[PBEsol] LaGaSe2 (P21), at 4 GPa (remark: without LO-TO splitting): highest zone-center phonon = 233 cm-1
[PBEsol] Ge6S5Te (C2/m) (remark: without LO-TO splitting): highest zone-center phonon = 216 cm-1
[PET-MAD-S 1.6+D3(BJ) (machine-learned potential)] GaVO4 (Cmcm) (remark: without LO-TO splitting): highest zone-center phonon = 963 cm-1
[BLYP] CaVO2H (P4/mmm) (remark: not the ground state; doubtful; without LO-TO splitting): highest zone-center phonon = 1540 cm-1
[r2SCAN+D3(BJ)] gamma-GaSe (R3m), +3% shear strain between [11-20] and [1-100] (remark: without LO-TO splitting): highest zone-center phonon = 310 cm-1 [experiment: unstrained GaSe (γ, R3m): highest zone-centre phonon = 307.4 cm⁻¹ (single crystal, 298 K, A1 mode, Raman scattering)]
[HSE06] RbCrF6 (R-3) (remark: doubtful; without LO-TO splitting): highest zone-center phonon = 681 cm-1
[PET-OMat-S (machine-learned potential)] Cu2GaPSe4 (I-42m), in the Cu2GaAsSe4 lattice (remark: without LO-TO splitting): highest zone-center phonon = 224 cm-1
[HISS] Ti2Rh4SiGe (Cmmm), under biaxial strain of +0.75% in the (001) plane (remark: without LO-TO splitting): highest zone-center phonon = 378 cm-1
[PET-OMat-S (machine-learned potential)] SrMnCuP2 (I-4m2) (remark: not the ground state; without LO-TO splitting): highest zone-center phonon = 291 cm-1
[MACE-MPA-0+D3(BJ) (machine-learned potential)] stibnite-type Bi2S3, under biaxial strain of +0.75% in the (100) plane (remark: without LO-TO splitting): highest zone-center phonon = 299 cm-1
[PET-OMat-S (machine-learned potential)] GaSeS (Pmna) (remark: without LO-TO splitting): highest zone-center phonon = 385 cm-1
[HSE06+D3(BJ)] PbZnBr2I2 (C2/m) (remark: without LO-TO splitting): highest zone-center phonon = 151 cm-1
[r2SCAN] Rh2As (Fm-3m) (remark: without LO-TO splitting): highest zone-center phonon = 243 cm-1
[r2SCAN] LuFCl2 (C2/c), pressure: 16 GPa (remark: without LO-TO splitting): highest zone-center phonon = 583 cm-1
[rVV10] ZrSe2 (R-3m) (remark: without LO-TO splitting): highest zone-center phonon = 232 cm-1
[r2SCAN] Ge2Si3C2 (R3m), pressure: 6 GPa (remark: without LO-TO splitting): highest zone-center phonon = 807 cm-1
[PBEsol] LaOsGe3 (I4mm) (remark: without LO-TO splitting): highest zone-center phonon = 274 cm-1
[PET-OMAD-S (machine-learned potential)] VRh3 (Pm-3m) (remark: without LO-TO splitting): highest zone-center phonon = 235 cm-1
[SevenNet-l3i5 (machine-learned potential)] Ba2Nb2O7 (C2/m), at 4 GPa (remark: without LO-TO splitting): highest zone-center phonon = 860 cm-1
[rVV10] W3Te5O (Cm) (remark: without LO-TO splitting): highest zone-center phonon = 468 cm-1
[PBEsol] Nb2NiSi2 (P4/mbm) (remark: without LO-TO splitting): highest zone-center phonon = 514 cm-1
[PBE0] BaSrCdP2 (Cmc2_1) (remark: without LO-TO splitting): highest zone-center phonon = 262 cm-1
[PBEsol] MgGa2Se3Te (P1) (remark: without LO-TO splitting): highest zone-center phonon = 277 cm-1
[BEEF-vdW] L12 TiRh3, -3% strain applied along the [111] axis (remark: without LO-TO splitting): highest zone-center phonon = 239 cm-1
[r2SCAN] K2SiCl6 (Fm-3m) (remark: without LO-TO splitting): highest zone-center phonon = 412 cm-1
[LC-ωPBE+SOC] TlAsS2 (R3m) (remark: without LO-TO splitting): highest zone-center phonon = 324 cm-1
[HSE06] Y2CrN (R-3m), under biaxial strain of +3% in the (0001) plane (remark: without LO-TO splitting): highest zone-center phonon = 326 cm-1
[HSE06] Rh2Al3 (P-3m1), on the lattice of Pt2Al3 (remark: without LO-TO splitting): highest zone-center phonon = 317 cm-1
[PBEsol] Mg2Rh3In (Cmmm), -0.75% strain applied along the [100] axis (remark: without LO-TO splitting): highest zone-center phonon = 312 cm-1
[EAM (force field)] Pt2Co3 (R-3m) (remark: without LO-TO splitting): highest zone-center phonon = 279 cm-1
[rVV10] HfTiSe2Te2 (P2/m), -1% strain applied along the [010] axis (remark: without LO-TO splitting): highest zone-center phonon = 232 cm-1
[AM05] full-Heusler MnCo2Si (remark: without LO-TO splitting): highest zone-center phonon = 333 cm-1